Simulation summary

Calculations on LiCuO₂ (R3̄m) with r2SCAN yield a ρ_calc of 4.97 g/cm^3, an energy above the lowest-energy combination of other phases of 20 meV per atom and a cohesion energy of 4.05 eV/atom. Calculations on CaSn₂Sb₂ (R3̄m) with r2SCAN yield a formation energy of -0.45 eV/atom. With r2SCAN, we obtain for Li₆Mg₆In₆Te₁₇Se (P1) a ρ_calc of 4.34 g/cm^3 and an energy above the lowest-energy combination of other phases of 27 meV per atom. Calculations on HfZr₂(213̄0) (P6/mmm) with r2SCAN yield a work function φ of 3.81 eV. Calculations on AgAuSc₂O₄ (R3̄m) with r2SCAN+rVV10 yield a mean atomic volume of 13.6 Å³/atom. With r2SCAN, we obtain for Sr₇Ag₂₄BeF₄₈ (Cm) (remark: the magnetic order is undecided) a largest local moment of 0.48 μ_B, a magnetic polarization J of 0.07 T, a magnitude of the spin polarisation of the Fermi-level density of states of 100 % and an energy gain of the FM state over the most stable alternative spin configuration of 1 meV per magnetic atom. Calculations on SbAs₃O₆ (P2₁) with r2SCAN+rVV10 yield a ρ_calc of 4.68 g/cm^3, an energy above the lowest-energy combination of other phases of 2 meV per atom and a cohesion energy of 4.25 eV/atom. Calculations on CuMo₂O₆ (P1̄) with r2SCAN+U yield a largest local moment of 0.34 μ_B, a magnetic polarization J of 0.00 T and an energy gain of the FM state over the most stable alternative spin configuration of -84.2 meV per magnetic atom. Calculations on CaZn(SO₄)₂ (C2/m) with HSE06 yield a net magnetization of 0.00 μB/atom. With r2SCAN, we obtain for interstitial He in Mg2Ir (I4/mmm) a binding energy (BE) of one additional He atom of -2.40 eV, a relaxation volume of one He interstitial of 18.1 Å^3 and a net cell magnetic moment change ΔM for one added He atom of 0.00 μ_B. With r2SCAN+rVV10, we obtain for CdSe (Fm-3m) a ρ_calc of 7.03 g/cm^3, a cohesion energy of 2.68 eV/atom and a Fermi-level density of states of 0.043 per eV per atom. Experimentally, CdSe (P63mc) has a cohesive energy of 484 kJ/mol (heats of formation). Experimentally, CdSe (wurtzite, P63mc) has a density of 5.6738 g/cm³ (298 K, X-ray density). With r2SCAN, we obtain for MgSnAs₂ (P4̄m2) a net magnetization of 0.00 μB/atom. With r2SCAN+U, we obtain for CoGeTeO₆ (Cmm2) a ρ_calc of 6.29 g/cm^3. With r2SCAN+rVV10, we obtain for NpB₆O₁₂ (P1) a formation energy of -2.63 eV/atom. Calculations on LiSc2Ti2N5 (P41) with HSE06 yield a computed minimum vertical gap between the valence and conduction bands of 1.85 eV and a ρ_calc of 4.29 g/cm^3. With r2SCAN, we obtain for In₇GaO₁₂ (C2/c) a ρ_calc of 6.98 g/cm^3, an energy above the lowest-energy combination of other phases of 19 meV per atom and a cohesion energy of 4.55 eV/atom.